Calculated properties

the reaction IrCp(CO)2* → IrCp(CO)* + CO* on Ir(211) precovered with 7.7 NH per nm², 1.82 nm² cell by r2SCAN+rVV10//rev-vdW-DF2 (remark: the same calculation in rev-vdW-DF2 missed its lab check on clean surfaces' barriers) → forward activation barrier from the adsorbed reactant 0.27 eV, transition-state level on the energy profile, with the gas-phase reactant as zero -3.14 eV, ETS(covered) − ETS(clean), both relative to the gas phase 2.31 eV
elementary step CH3OH* → CH3* + OH* over Ru(0001) in the presence of 2.9 preadsorbed PF3 species per nm², 1.02 nm² surface supercell by RPBE//rev-vdW-DF2 (remark: the program warned about an electronic state) → forward activation barrier from the adsorbed reactant 1.89 eV, reverse activation energy relative to the separately adsorbed products 2.27 eV, transition-state level on the energy profile, with the gas-phase reactant as zero 1.69 eV, ETS(covered) − ETS(clean), both relative to the gas phase -0.01 eV
the reaction POF3* → PF2O* + F* on Pt(111) by rev-vdW-DF2 (remark: this method missed its lab check; the saddle is mainly another motion than the bond's breaking) → forward activation barrier from the adsorbed reactant 0.69 eV, transition-state level on the energy profile, with the gas-phase reactant as zero 0.39 eV
reaction Rh(C2H4)2(acac)* → Rh(CH3C(O)CHC(CH2)O)(C2H4)2* + H* on Rh(211) precovered with 5.6 CH3 per nm², 1.78 nm² cell, acac: acetylacetonate by optB88-vdW//rev-vdW-DF2 (remark: the same calculation in rev-vdW-DF2 missed its lab check on clean surfaces' barriers) → forward activation barrier from the adsorbed reactant 0.80 eV, transition-state level on the energy profile, with the gas-phase reactant as zero -0.26 eV
the reaction MoCpN(CO)* → MoCpN* + CO* on Mo(110) precovered with 10.7 O per nm², 1.12 nm² cell by RPBE//rev-vdW-DF2 (remark: the layer rearranges into a higher form than its reference, and a lower one may exist; the layer has a lower arrangement that the search missed; the barrier may be far too high, as the path may not begin at the reactant's lowest pose) → forward activation barrier from the adsorbed reactant 1.36 eV
CHCHCHC* dissociation to CCHCHC* + H* on the RuAl(110) surface exposing both Al and Ru by RPBE//rev-vdW-DF2 → forward activation barrier from the adsorbed reactant 0.28 eV
the reaction AlHI* → AlI* + H* on Al-terminated NiAl(100) by r2SCAN+rVV10//rev-vdW-DF2 (remark: the same calculation in rev-vdW-DF2 missed its lab check) → forward activation barrier from the adsorbed reactant 0.45 eV
Cl loss from SiCl4* to form SiCl3* and Cl* on the Si-terminated (112) facet of tetragonal-phase MoSi2 already carrying 16.9 Si adatoms per nm², 1.24 nm² surface supercell by RPBE//rev-vdW-DF2 (remark: the surface itself rearranges; the layer rearranges into a lower form than its reference; the layer has a lower arrangement that the search missed; counts from the reactant's rearranged layer; DFT didn't follow the whole path; the reactant is unbound in this method, so this means little) → forward activation barrier from the adsorbed reactant 0.29 eV
the reaction SiH4* → SiH3* + H* on Si-terminated NbSi2(10-12) precovered with 3.9 N(CH3)2 per nm², 1.53 nm² cell by RPBE//rev-vdW-DF2 (remark: the layer rearranges into a higher form than its reference, and a lower one may exist; it may split as it lands; the reactant is unbound in this method, so this means little) → forward activation barrier from the adsorbed reactant 0.01 eV
dissociation of adsorbed AlH2(CH3O) into adsorbed AlH2 and CH3O on the Al-terminated (110) surface of D0₂₃ ZrAl3 by rev-vdW-DF2 (remark: this method missed its lab check) → forward activation barrier from the adsorbed reactant 0.70 eV, transition-state level on the energy profile, with the gas-phase reactant as zero -1.81 eV
cyclo[CH(CH2CH3)CH2CH2CH2CH2]* → cyclo[C(CH2CH3)CH2CH2CH2CH2]* + H* on the Al-terminated (10-11) surface of Ni2Al3 by r2SCAN+rVV10//rev-vdW-DF2 (remark: the same calculation in rev-vdW-DF2 missed its lab check) → forward activation barrier from the adsorbed reactant 1.62 eV, transition-state level on the energy profile, with the gas-phase reactant as zero 1.05 eV
Al(C2H5)3* dissociation to Al(C2H5)2* and C2H5* on the Al-terminated θ-CuAl2(001) surface at a precoverage of 6.2 C2H5 nm⁻², 1.46 nm² surface supercell by r2SCAN+rVV10//rev-vdW-DF2 (remark: the same calculation in rev-vdW-DF2 missed its lab check on clean surfaces' barriers; the surface itself rearranges; the layer has a lower arrangement that the search missed; the layer rearranges into a higher form than its reference, and a lower one may exist) → forward activation barrier from the adsorbed reactant 1.75 eV
splitting of Hf(CH3)2* into Hf(CH3)* + CH3* on the mixed hafnium/nitrogen-terminated HfN(100) surface by optB88-vdW//rev-vdW-DF2 (remark: the same calculation in rev-vdW-DF2 missed its lab check) → forward activation barrier from the adsorbed reactant 1.27 eV
CoSi2(110) surface reaction SiI2N(C(CH3)(NCH(CH3)2))(CH(CH3)2) → SiIN(C(CH3)(NCH(CH3)2))(CH(CH3)2) + I (Co/Si termination, all species adsorbed) by optB88-vdW//rev-vdW-DF2 (remark: the same calculation in rev-vdW-DF2 missed its lab check; the saddle has no imaginary mode on a rigid slab) → forward activation barrier from the adsorbed reactant 0.25 eV
reaction Ti(N(CH3)2)2Cl2* → Ti(N(CH3)2)Cl2* + N(CH3)2* on Al-terminated Al3Ti(110) precovered with 17.1 H per nm², 1.4 nm² surface supercell by optB88-vdW//rev-vdW-DF2 (remark: the same calculation in rev-vdW-DF2 missed its lab check on clean surfaces' barriers; the layer rearranges into a higher form than its reference, and a lower one may exist; the search may have missed a lower arrangement of the layer) → forward activation barrier from the adsorbed reactant 0.54 eV, transition-state level on the energy profile, with the gas-phase reactant as zero -0.99 eV, ETS(covered) − ETS(clean), both relative to the gas phase 0.59 eV